Calculated properties

According to HSE, S on Ga's site in chalcopyrite CuGaS2 (I-42d) has a (0/−) level relative to the valence band maximum of 0.71 eV, a (0/−) level's depth below the conduction band minimum of 1.44 eV, a (−/2−) level relative to the valence band maximum of 1.75 eV, a (−/2−) level's depth below the conduction band minimum of 0.40 eV, a (2−/3−) level relative to the valence band maximum of 1.92 eV and a (2−/3−) level's depth below the conduction band minimum of 0.22 eV. At the r²SCAN+rVV10 with HSE06 band edges level, K vacancy in RbKS (Pnma) (remark: further charges may be stable) shows a number of unpaired electrons (q = 0) of 1 and a number of unpaired electrons (q = -1) of 0.00. At the r²SCAN level, the (010) surface plane of RuGa₂ (Fddd) (Ga termination above Ru) shows an out-of-plane displacement of outer gallium atoms (positive away from the slab centre) of -0.08 Å. At the HSE level, an Al-on-Hf substitution next to an Al-on-Zr substitution in hafnium zirconate (Pc) (ordered alloy structure) (remark: the host may rearrange around Al_Hf–Al_Zr(0)) shows a metastable (0/−) level relative to the valence band maximum of 1.90 eV and a metastable (0/−) level's depth below the conduction band minimum of 3.68 eV. According to HSE, the (010) surface plane of calcium metatantalate (C2/m) (CaTa₂O₆ termination above CaTa₂O₆, from the bulk band edges) has an EA of 1.97 eV. At the r²SCAN+rVV10 level, the (100) surface plane of SiSeS (C2/m) (Se termination above S, from the bulk band edges) shows an EA of 3.58 eV. At the r²SCAN+rVV10 level, Ge₂TeSe (Pm) shows an E_f of -0.10 eV atom⁻¹. According to DD-RSH-CAM, the Hf self-interstitial in perovskite calcium hafnium sulfide (remark: further charges may be stable) has a (4+/3+) level relative to the valence band maximum of 1.76 eV, a (4+/3+) level's depth below the conduction band minimum of 0.82 eV, a (3+/2+) level relative to the valence band maximum of 1.95 eV, a (3+/2+) level's depth below the conduction band minimum of 0.63 eV, a (2+/+) level relative to the valence band maximum of 2.27 eV and a (2+/+) level's depth below the conduction band minimum of 0.30 eV. At the r²SCAN level, the (100) surface plane of gallium orthotantalate (C2/m) (O termination above Ga, O and O) shows an E_surf of 0.80 J m⁻². At the HSE level, C₄H₆O₄Zn (P2₁/c) shows a calculated monolayer bandgap Eg of 6.76 eV. At the r²SCAN level, the (210) surface of VCoP (Pnma) (ending in P over V) shows a mean of the two principal surface stresses (tension positive) of 1.9 N/m. At the r²SCAN+rVV10 with HSE06 band edges level, Sn on Ba's site in Ba3SnTeS4 (Cmcm) (site 4c at 0 0.05 0.25) (remark: further charges may be stable; From another starting structure this defect rearranged the whole cell, so a lower form exists, its energies are upper limits, and its levels may be wrong) shows a zero-phonon energy for electron capture at a centre of charge +1 of 2.37 eV, a relaxation energy for electron capture in charge state +1 of 0.59 eV, a ⟨ħω⟩ (e⁻ capture, initial q = +1) of 14 meV, a lower bound on the Huang–Rhys factor S for electron capture in charge state +1 of 41.4, a classical barrier for electron capture by multiphonon emission at a center of charge +1 of 1.35 eV and a luminescence band maximum for radiative capture of an electron by the defect with charge +1 of 1.78 eV. According to r²SCAN+rVV10 with HSE06 band edges, the Ag self-interstitial in Ag₃TaS₄ (P4̄3m) (remark: further charges may be stable) has a (+/0) level relative to the valence band maximum of 1.83 eV and a (+/0) level's depth below the conduction band minimum of 0.95 eV. According to r²SCAN+rVV10, the (010) surface of C10H8Br4CdN2 (P21/c) (ending in H over Br, C (out of CN), half a plane of C, H, half a plane of C, half a plane of C, H, half a plane of C, N (out of CN), H and Br) has an E_surf of 0.23 J m⁻². According to r²SCAN, the (001) surface plane of Sc₆C₂NS₃ (C2/m) (half a plane of S termination above 3 Sc) has an E_surf of 1.57 J m⁻². At the r²SCAN+rVV10 level, the (001) surface plane of YCI (C2/m) (I termination above Y) shows an E_surf of 0.12 J m⁻². At the r²SCAN level, a C-on-O substitution next to a Hf-on-Ga substitution in monoclinic gallium sesquioxide shows a binding energy of the complex (energy released on pairing) for C_O⁰ + Hf_Ga⁺ -> (C_O-Hf_Ga)⁺ of -0.48 eV and a binding energy of the complex (energy released on pairing) for C_O²⁻ + Hf_Ga⁺ -> (C_O-Hf_Ga)⁻ of 0.71 eV. According to HSE, the (112) surface plane of tetragonal cesium hydrogen fluoride (F termination above Cs₂H₂F₂, from the bulk band edges) has an EA of -0.15 eV. According to r²SCAN+rVV10, the (010) surface of C24H24Cl6Cu2N4O8 (P-1) (ending in H (out of CH2) over H (out of CH), C (out of CH2), H (out of CH), Cl (out of HCl), CO (out of C3OH), half a plane of H, Cl (out of N2Cl) and C, from the bulk band edges) has an EA of 4.17 eV. At the r²SCAN+rVV10 level, the (101̄1) surface plane of SrMn₂Sb₂ (P3̄m1) (Mn termination above Sb) shows a μ_loc (topmost Mn atoms) of 4.20 Bohr magnetons. At the HSE level, substitutional Ag next to H in an interstitial position in elemental silicon (remark: shallow levels aren't counted) shows a highest stable charge state q_max of 1 e and a most negative stable charge state of -1 e. At the r²SCAN level, the Al vacancy next to H in an interstitial position in aluminium arsenide (remark: v_Al–H_i can rearrange into a lower defect; v_Al can rearrange into a lower defect) shows a binding energy of the complex (energy released on pairing) for V_Al⁰ + Hᵢ⁺ -> (V_Al-Hᵢ)⁺ of 1.31 eV, a binding energy of the complex (energy released on pairing) for V_Al⁻ + Hᵢ⁺ -> (V_Al-Hᵢ)⁰ of 1.93 eV, a binding energy of the complex (energy released on pairing) for V_Al²⁻ + Hᵢ⁺ -> (V_Al-Hᵢ)⁻ of 2.27 eV and a binding energy of the complex (energy released on pairing) for V_Al⁻ + Hᵢ⁻ -> (V_Al-Hᵢ)²⁻ of 2.17 eV. At the r²SCAN level, the (0001) surface of PrVGe3 (P63/mmc) (ending in PrGe3 over V and, on the other side, ending in V over PrGe3) shows an average surface formation energy of 1.27 J m⁻² and a mean direction-averaged surface stress (tensile positive) of -0.1 N/m. According to r²SCAN with HSE06 band edges, an Ag-on-In substitution in IGZO (R3m) has a number of unpaired electrons (q = +2) of 0.00, a number of unpaired electrons (q = +1) of 1, a number of unpaired electrons (q = 0) of 2, a number of unpaired electrons (q = -1) of 1 and a number of unpaired electrons (q = -2) of 0.00.